{"formula": "Sr2OsH6", "sg": "Fm-3m", "case": "neutral Sr vacancy, 72-atom cell, from the pure elements", "xc": "r2SCAN+D3(BJ)", "ΔEf [eV]": 6.37}
{"formula": "triclinic MoSe₈Ta₂W", "sg": "P1", "case": "neutral Ta vacancy (site 1 of 2), 24-site supercell, all Δμ = 0 relative to the elemental phases", "xc": "hybrid DFT (HSE06)", "remark": "doubtful: it includes the strain energy of another functional's geometry", "ΔEf [eV]": 5.21}
{"formula": "hexagonal NSn₃Zr₅", "sg": "P6₃/mcm", "case": "neutral Zr vacancy (17-fold site), 36-site supercell, all Δμ = 0 relative to the elemental phases", "xc": "DFT-PBEsol", "ΔEf [eV]": 3.48}
{"formula": "trigonal Ga₃InS₂Se₂", "sg": "P-3m1", "case": "neutral Ga vacancy (next to 1 In and 3 S), 48-site supercell, all Δμ = 0 relative to the elemental phases", "xc": "rVV10", "ΔEf [eV]": 2.30}
{"formula": "trigonal Cd₂SeTe₅Zn₄", "sg": "P3m1", "case": "neutral interstitial Cd, 36-site supercell, all Δμ = 0 relative to the elemental phases", "xc": "hybrid DFT (HSE06)", "remark": "doubtful: it includes the strain energy of another functional's geometry", "ΔEf [eV]": 2.78}
{"formula": "Pd3Ni", "sg": "P4/mmm", "case": "neutral Ni vacancy, 32-atom cell, Pd-rich", "xc": "DFT-PBEsol", "ΔEf [eV]": 1.21}
{"formula": "orthorhombic BaMg₄Pd", "sg": "Pmma", "case": "neutral Pd vacancy, 24-site supercell, all Δμ = 0 relative to the elemental phases", "xc": "hybrid DFT (HSE06)", "remark": "doubtful: it includes the strain energy of another functional's geometry", "ΔEf [eV]": 2.33}
{"formula": "Zn2PBr", "sg": "I-42d", "case": "neutral Zn vacancy, 32-atom cell, from the pure elements", "xc": "r2SCAN+rVV10", "ΔEf [eV]": 1.57}
{"formula": "orthorhombic Pd₂SnSr₅", "sg": "Fmmm", "case": "neutral Sr vacancy (3-fold site), 32-site supercell, all Δμ = 0 relative to the elemental phases", "xc": "DFT (r2SCAN)", "ΔEf [eV]": 1.38}
{"formula": "tetragonal La₂Pt₂Y", "sg": "P4/mbm", "case": "neutral interstitial La, 30-site supercell, all Δμ = 0 relative to the elemental phases", "xc": "DFT-PBEsol", "ΔEf [eV]": 2.89}
{"formula": "monoclinic C₄HfTa₄V", "sg": "P2/m", "case": "neutral interstitial C, 30-site supercell, all Δμ = 0 relative to the elemental phases", "xc": "optB88-vdW", "remark": "doubtful: it includes the strain energy of another functional's geometry", "ΔEf [eV]": 0.18}
{"formula": "InAl4As2Sb3", "sg": "Cm", "case": "neutral Sb-on-As antisite (site 2 of 2), 30-atom cell, from the pure elements", "xc": "PET-OMAD-S (machine-learned potential)", "ΔEf [eV]": 0.54}
{"formula": "Nb2Ni3Si", "sg": "R-3m", "case": "neutral Ni-on-Nb antisite, 24-atom cell, from the pure elements", "xc": "AM05", "remark": "doubtful: it includes the strain energy of another functional's geometry", "ΔEf [eV]": 0.32}
{"formula": "monoclinic Mg₄S₇SeZn₄", "sg": "Pm", "case": "neutral S vacancy (site 6 of 7), 32-site supercell, all Δμ = 0 relative to the elemental phases", "xc": "MS-PBEl", "remark": "doubtful: it includes the strain energy of another functional's geometry", "ΔEf [eV]": 3.94}
{"formula": "tetragonal Pd₂SrZr", "sg": "P4/mmm", "case": "neutral Zr vacancy, 32-site supercell, all Δμ = 0 relative to the elemental phases", "xc": "r2SCAN+D3(BJ)", "ΔEf [eV]": 2.87}
{"formula": "RuCoAl2", "sg": "Pmm2", "case": "neutral C interstitial, 24-atom cell, from the pure elements", "xc": "SevenNet-l3i5 (machine-learned potential)", "ΔEf [eV]": 2.11}
{"formula": "Zr2Pd9Cu", "sg": "P4/mmm", "case": "neutral Cu-on-Pd antisite (site 2 of 4), 24-atom cell, from the pure elements", "xc": "PET-OMAD-S (machine-learned potential)", "ΔEf [eV]": 0.72}
{"formula": "ZrTiN2", "sg": "P-3m1", "case": "neutral Ti-on-Zr antisite, 32-atom cell, from the pure elements", "xc": "DFT-PBEsol", "ΔEf [eV]": 0.15}
{"formula": "orthorhombic As₂CdSr₂", "sg": "Cmc2₁", "case": "neutral Sr vacancy (5-fold site), 30-site supercell, all Δμ = 0 relative to the elemental phases", "xc": "PBEsol+D3(BJ)", "remark": "doubtful: it includes the strain energy of another functional's geometry", "ΔEf [eV]": 5.33}
{"formula": "monoclinic Se₈Sn₂TaTi", "sg": "C2/m", "case": "neutral Se vacancy (site 1 of 4), 24-site supercell, all Δμ = 0 relative to the elemental phases", "xc": "PET-OMAD-S (machine-learned potential)", "remark": "doubtful: it includes the strain energy of another functional's geometry", "ΔEf [eV]": 1.25}
{"formula": "tetragonal Mo₂TaW", "sg": "P4/mmm", "case": "neutral W antisite on the Mo site, 32-site supercell, all Δμ = 0 relative to the elemental phases", "xc": "r2SCAN+D3(BJ)-ATM", "ΔEf [eV]": 0.11}
{"formula": "monoclinic La₂Sn₅", "sg": "P2/m", "case": "neutral N in an interstitial position, La-rich environment, 28 atoms per supercell", "xc": "hybrid DFT (HSE06)", "remark": "doubtful: it includes the strain energy of another functional's geometry", "ΔEf [eV]": 0.30}
{"formula": "MgPd2Cu", "sg": "P4/mmm", "case": "neutral B interstitial, 32-atom cell, from the pure elements", "xc": "DFT-PBEsol", "ΔEf [eV]": -0.22}
{"formula": "BSe", "case": "neutral B vacancy in a sheet, B-rich environment, 36 atoms per supercell", "xc": "PET-OMat-S+D3(BJ) (machine-learned potential)", "ΔEf [eV]": 1.70}